## alpha-SeO2, holes in the valence band
r2SCAN+SOC results
Seebeck coefficient at 900 K (doping 1e+18 per cm³): 771 μV/K
Seebeck coefficient at 900 K (doping 1e+19 per cm³): 573 μV/K
Seebeck coefficient at 900 K (doping 1e+20 per cm³): 376 μV/K
Seebeck coefficient at 900 K (doping 1e+21 per cm³): 187 μV/K

## VSbO5 (space group C2/c), holes in the valence band
r2SCAN+SOC results
Seebeck coefficient at 900 K (doping 1e+18 per cm³): 810 μV/K
Seebeck coefficient at 900 K (doping 1e+19 per cm³): 611 μV/K
Seebeck coefficient at 900 K (doping 1e+20 per cm³): 413 μV/K
Seebeck coefficient at 900 K (doping 1e+21 per cm³): 213 μV/K

## Mg3Al14O24 (space group Cm), holes in the valence band
r2SCAN+SOC results
remark: The holes are so heavy that they may hop rather than move in bands, which the calculation assumes
Seebeck coefficient at 900 K (doping 1e+18 per cm³): 757 μV/K
Seebeck coefficient at 900 K (doping 1e+19 per cm³): 558 μV/K
Seebeck coefficient at 900 K (doping 1e+20 per cm³): 359 μV/K
Seebeck coefficient at 900 K (doping 1e+21 per cm³): 151 μV/K

## elpasolite Rb2NaAlF6 (space group Fm-3m), holes
r2SCAN+SOC results
remark: The holes are so heavy that they may hop rather than move in bands, which the calculation assumes
Seebeck coefficient at 900 K (doping 1e+18 per cm³): 908 μV/K
Seebeck coefficient at 900 K (doping 1e+19 per cm³): 710 μV/K
Seebeck coefficient at 900 K (doping 1e+20 per cm³): 512 μV/K
Seebeck coefficient at 900 K (doping 1e+21 per cm³): 312 μV/K

## BiS2 (space group C2/m), holes in the valence band
HSE06+SOC results
Seebeck coefficient at 900 K (doping 1e+18 per cm³): 786 μV/K
Seebeck coefficient at 900 K (doping 1e+19 per cm³): 594 μV/K
Seebeck coefficient at 900 K (doping 1e+20 per cm³): 396 μV/K
Seebeck coefficient at 900 K (doping 1e+21 per cm³): 201 μV/K

## BiGeTe3 (space group P-31m), n-type conduction
HSE06+SOC results
Seebeck coefficient at 900 K (doping 1e+18 per cm³): -80 μV/K
Seebeck coefficient at 900 K (doping 1e+19 per cm³): -153 μV/K
Seebeck coefficient at 900 K (doping 1e+20 per cm³): -139 μV/K

## Ta2Rh2InSb (space group I-42d), electrons
HSE06+SOC results
Seebeck coefficient at 900 K (doping 1e+18 per cm³): -648 μV/K
Seebeck coefficient at 900 K (doping 1e+19 per cm³): -458 μV/K
Seebeck coefficient at 900 K (doping 1e+20 per cm³): -267 μV/K
Seebeck coefficient at 900 K (doping 1e+21 per cm³): -117 μV/K

## LiTaO3 (space group P213), n-type conduction
HSE06+SOC results
Seebeck coefficient at 900 K (doping 1e+18 per cm³): -827 μV/K
Seebeck coefficient at 900 K (doping 1e+19 per cm³): -628 μV/K
Seebeck coefficient at 900 K (doping 1e+20 per cm³): -430 μV/K
Seebeck coefficient at 900 K (doping 1e+21 per cm³): -235 μV/K

## AcOCl (space group P4/nmm), holes in the valence band
r2SCAN+SOC results
Seebeck coefficient at 900 K (doping 1e+18 per cm³): 868 μV/K
Seebeck coefficient at 900 K (doping 1e+19 per cm³): 669 μV/K
Seebeck coefficient at 900 K (doping 1e+20 per cm³): 471 μV/K
Seebeck coefficient at 900 K (doping 1e+21 per cm³): 271 μV/K

## K2SrCr2O8 (space group R-3m), electrons
HSE06+SOC results
Seebeck coefficient at 900 K (doping 1e+18 per cm³): -827 μV/K
Seebeck coefficient at 900 K (doping 1e+19 per cm³): -629 μV/K
Seebeck coefficient at 900 K (doping 1e+20 per cm³): -430 μV/K
Seebeck coefficient at 900 K (doping 1e+21 per cm³): -232 μV/K

## B8O (space group Cm), holes in the valence band
HSE06+SOC results
Seebeck coefficient at 900 K (doping 1e+18 per cm³): 614 μV/K
Seebeck coefficient at 900 K (doping 1e+19 per cm³): 418 μV/K
Seebeck coefficient at 900 K (doping 1e+20 per cm³): 243 μV/K
Seebeck coefficient at 900 K (doping 1e+21 per cm³): 154 μV/K

## BaPt2P3 (space group P21/c), holes in the valence band
HSE06+SOC results
Seebeck coefficient at 900 K (doping 1e+18 per cm³): 56 μV/K
Seebeck coefficient at 900 K (doping 1e+19 per cm³): 202 μV/K
Seebeck coefficient at 900 K (doping 1e+20 per cm³): 272 μV/K
Seebeck coefficient at 900 K (doping 1e+21 per cm³): 115 μV/K

## BaLa2In2S7 (space group Pbam), electrons
HSE06+SOC results
Seebeck coefficient at 900 K (doping 1e+18 per cm³): -497 μV/K
Seebeck coefficient at 900 K (doping 1e+19 per cm³): -304 μV/K
Seebeck coefficient at 900 K (doping 1e+20 per cm³): -149 μV/K

## KGeON (space group Pca21), holes in the valence band
r2SCAN+SOC results
Seebeck coefficient at 900 K (doping 1e+18 per cm³): 808 μV/K
Seebeck coefficient at 900 K (doping 1e+19 per cm³): 610 μV/K
Seebeck coefficient at 900 K (doping 1e+20 per cm³): 412 μV/K
Seebeck coefficient at 900 K (doping 1e+21 per cm³): 218 μV/K

## Cu3NbSe2S2 (space group Cmm2), holes in the valence band
r2SCAN+SOC results
Seebeck coefficient at 900 K (doping 1e+18 per cm³): 742 μV/K
Seebeck coefficient at 900 K (doping 1e+19 per cm³): 544 μV/K
Seebeck coefficient at 900 K (doping 1e+20 per cm³): 348 μV/K
Seebeck coefficient at 900 K (doping 1e+21 per cm³): 168 μV/K

## Ba2GeO4 (space group P21/c), electrons
r2SCAN+SOC results
Seebeck coefficient at 900 K (doping 1e+18 per cm³): -525 μV/K
Seebeck coefficient at 900 K (doping 1e+19 per cm³): -329 μV/K
Seebeck coefficient at 900 K (doping 1e+20 per cm³): -150 μV/K

## ZnAl2SeS3 (space group P1), electrons
r2SCAN+SOC results
Seebeck coefficient at 900 K (doping 1e+18 per cm³): -608 μV/K
Seebeck coefficient at 900 K (doping 1e+19 per cm³): -412 μV/K
Seebeck coefficient at 900 K (doping 1e+20 per cm³): -234 μV/K
Seebeck coefficient at 900 K (doping 1e+21 per cm³): -101 μV/K

## In(NO3)3 (space group Cc), n-type conduction
HSE06+SOC results
remark: The electrons are so heavy that they may hop rather than move in bands, which the calculation assumes
Seebeck coefficient at 900 K (doping 1e+18 per cm³): -817 μV/K
Seebeck coefficient at 900 K (doping 1e+19 per cm³): -618 μV/K
Seebeck coefficient at 900 K (doping 1e+20 per cm³): -420 μV/K
Seebeck coefficient at 900 K (doping 1e+21 per cm³): -218 μV/K

## (NH4)2SrFe(CN)6·2H2O (space group C2/c), holes in the valence band
r2SCAN+SOC results
remark: The holes are so heavy that they may hop rather than move in bands, which the calculation assumes
Seebeck coefficient at 900 K (doping 1e+18 per cm³): 825 μV/K
Seebeck coefficient at 900 K (doping 1e+19 per cm³): 626 μV/K
Seebeck coefficient at 900 K (doping 1e+20 per cm³): 428 μV/K
Seebeck coefficient at 900 K (doping 1e+21 per cm³): 228 μV/K

## WMo2Se6 (space group P3m1), electrons
r2SCAN+SOC results
remark: The undoped crystal's own electrons and holes change the coefficient by 10 μV/K or more up to 10¹⁸ per cm³ at 900 K, and the second set's often at heavier doping and lower temperature too. Those values hang on the gap, and on giving electrons and holes the same relaxation time. r2SCAN usually makes a gap too narrow. HSE06 gives these bands a gap of 1.31 eV
Seebeck coefficient at 900 K (doping 1e+18 per cm³): -558 μV/K
Seebeck coefficient at 900 K (doping 1e+19 per cm³): -548 μV/K
Seebeck coefficient at 900 K (doping 1e+20 per cm³): -354 μV/K
Seebeck coefficient at 900 K (doping 1e+21 per cm³): -166 μV/K

## Ga2P3O9F3 (space group P63/m), n-type conduction
HSE06+SOC results
Seebeck coefficient at 900 K (doping 1e+18 per cm³): -558 μV/K
Seebeck coefficient at 900 K (doping 1e+19 per cm³): -361 μV/K
Seebeck coefficient at 900 K (doping 1e+20 per cm³): -175 μV/K

## beta-PrZnPO (space group R-3m), holes in the valence band
HSE06 results
Seebeck coefficient at 900 K (doping 1e+18 per cm³): 637 μV/K
Seebeck coefficient at 900 K (doping 1e+19 per cm³): 438 μV/K
Seebeck coefficient at 900 K (doping 1e+20 per cm³): 242 μV/K
Seebeck coefficient at 900 K (doping 1e+21 per cm³): 63 μV/K

## SrAs2O6 (space group P63/mcm), holes in the valence band
r2SCAN+SOC results
remark: The holes are so heavy that they may hop rather than move in bands, which the calculation assumes
Seebeck coefficient at 900 K (doping 1e+18 per cm³): 910 μV/K
Seebeck coefficient at 900 K (doping 1e+19 per cm³): 712 μV/K
Seebeck coefficient at 900 K (doping 1e+20 per cm³): 513 μV/K
Seebeck coefficient at 900 K (doping 1e+21 per cm³): 315 μV/K

## LaCuZnP2 (space group P3m1), n-type conduction
r2SCAN+SOC results
remark: The undoped crystal's own electrons and holes change the coefficient by 10 μV/K or more up to 10¹⁸ per cm³ at 300 K, up to 10¹⁹ at 600 K and up to 10²⁰ at 900 K, and the second set's often at heavier doping and lower temperature too. Those values hang on the gap, and on giving electrons and holes the same relaxation time. r2SCAN usually makes a gap too narrow. HSE06 gives these bands a gap of 0.48 eV
Seebeck coefficient at 900 K (doping 1e+18 per cm³): -39 μV/K
Seebeck coefficient at 900 K (doping 1e+19 per cm³): -86 μV/K
Seebeck coefficient at 900 K (doping 1e+20 per cm³): -219 μV/K
Seebeck coefficient at 900 K (doping 1e+21 per cm³): -108 μV/K